First-principles data

TiMoWO9 in P4mm by DFT-HSE06 -> magnetization M 0.17 μ_B/atom
NiI3 in No. 148, atomically thin sheet, layer count 2 by HSE06+D3(BJ) (remark: doubtful: the cells may differ in a second way, such as a distortion that only some of them made, so their differences needn't come from the stated change) -> D(E) averaged from about 0.2 eV below to about 0.2 eV above EF 0.406 states/eV per atom
A15 Ti3Sb by r2SCAN+rVV10 -> D(E) averaged from about 0.4 eV below to about 0.4 eV above EF 1.403 states/eV per atom
(101) IrNiSn4 surface in No. 123, thickness t = 14.5 Å by BEEF-vdW (remark: doubtful: it includes the strain energy of another functional's geometry) -> surface energy 0.58 J/m²
Ca2MgWN4 in No. 31 by DFT-HSE06 -> unit-cell parameter a 7.061 Å, b lattice parameter 6.399 Å, cell length c 5.451 Å, ρ 4.643 g/cm³, mean nearest-neighbor separation 1.988 Å, minimum distance between any two atoms 1.833 Å
(010) CoTiRhSe4 surface in No. 8, thickness t = 7.0 Å by DFT-PBEsol -> maximum spin magnetic moment on a single atom 0.000 Bohr magnetons
(010) LaYPt2 surface in No. 38, thickness t = 5.7 Å by DFT-HSE06 (remark: doubtful: it includes the strain energy of another functional's geometry) -> surface energy 1.26 J/m²
Ba2Cu4SnSb3 in P-4m2, neutral Ba vacancy, 30-atom cell, from the pure elements by r2SCAN+D3(BJ)-ATM -> energy of formation 4.17 eV
(110) ScAg8Zn2 surface in No. 12, thickness t = 7.9 Å by DFT-HSE06 (remark: doubtful: it includes the strain energy of another functional's geometry) -> surface energy 1.13 J/m²
ScNbO4 in No. 12, iron-on-scandium substitution, 1 in every 6 substituted by DFT-HSE06 -> unit-cell parameter a 12.79 Å, b lattice parameter 3.878 Å, cell length c 6.809 Å, average distance from the impurity site to the 6 nearest atoms 2.051 Å, relative change in mean atomic volume -1.108 %
ordered Mo0.5W0.5Co2Ni in No. 65 by SevenNet-0 (machine-learned potential) -> formation energy per atom -0.13 eV atom⁻¹
LiMnO2 in No. 70, magnesium-on-lithium substitution, 1 in every 8 substituted by DFT-HSE06 -> calculated largest energy gap near the Fermi level 2.039 eV, calculated energy gap between occupied and unoccupied states 2.039 eV, total spin moment ms of the cell 1 Bohr magnetons, maximum spin magnetic moment on a single atom 4.316 Bohr magnetons